Computed values

[r2SCAN meta-GGA] ReTiS₄ (P-3m1, #164), external pressure of 4 GPa: magnetic moment per atom = 0.1 Bohr magnetons per atom